Calculated properties

Formula, Space group, System, Theory, Remark, Result
Ti2GeSi3, C2, -, RPBE, -, "near-Fermi-level density of states (DOS, window half-width ≈ 0.2 eV) 0.357 states/eV per atom"
WMoN(110) surface, #74, 4.5 Å thick, DFT-PBE, -, "near-Fermi-level density of states (DOS, window half-width ≈ 0.2 eV) 0.918 states/eV per atom"
LiSc, P4/nmm, "(100) surface, 9.6 Å film", BLYP, -, "near-Fermi-level density of states (DOS, window half-width ≈ 0.2 eV) 1.326 states/eV per atom"
TiCoCu₂, #47, -, DFT (LDA), -, "near-Fermi-level density of states (DOS, window half-width ≈ 0.2 eV) 0.673 states/eV per atom; mean magnitude of the group velocity on the Fermi surface 3.029 10⁵ m/s; near-EF spin polarization -18.72 %; largest atomic spin magnetic moment 0.332 Bohr magnetons"
Co(001) surface, #225, 5.2 Å thick, DFT (LDA), -, "near-Fermi-level density of states (DOS, window half-width ≈ 0.2 eV) 1.643 states/eV per atom; near-EF spin polarization -78.78 %; largest atomic spin magnetic moment 1.812 Bohr magnetons"
Fe4Co, R-3m, -, DFT-PBEsol, -, "near-Fermi-level density of states (DOS, window half-width ≈ 0.2 eV) 0.567 states/eV per atom; near-EF spin polarization 1.50 %; largest atomic spin magnetic moment 2.608 Bohr magnetons"
Ge3C, P-6m2, "(11-20) surface, 5.5 Å film", DFT-r2SCAN, doubtful, "near-Fermi-level density of states (DOS, window half-width ≈ 0.2 eV) 0.197 states/eV per atom"
AlB2-type ThAl₂(112̄0) surface, -, 11.0 Å thick, LDA (VWN), -, "near-Fermi-level density of states (DOS, window half-width ≈ 0.2 eV) 0.706 states/eV per atom"